Computed values

We ran r2SCAN on GeTi₆ (P2₁/m, monoclinic) and found that its volume is 17 Å³ per atom. We ran r²SCAN+rVV10 on AuSiTe₃W (P-1, triclinic) (spin polarization neglected) and found that its volume is 27 Å³ per atom. We ran r2SCAN on Mn₃ScSi (C2/m, monoclinic) and found that its volume is 15 Å³ per atom. We ran r2SCAN on Al₈Fe₃Mn (P4₂/mnm, tetragonal) and found that its volume is 13 Å³ per atom. When BiO₆PtTi (C2, monoclinic) is calculated with HSE06+D3, the volume is 11 Å³ per atom. We ran r²SCAN+rVV10 on AlBa₂N₃Ni (Pca2₁, orthorhombic) and found that its volume is 18 Å³ per atom. We ran r2SCAN on InSiSr (Pnma, orthorhombic) (spin polarization neglected) and found that its volume is 26 Å³ per atom. We ran r2SCAN on AgAu₆Ba₂ (I4/mmm, tetragonal) and found that its volume is 25 Å³ per atom.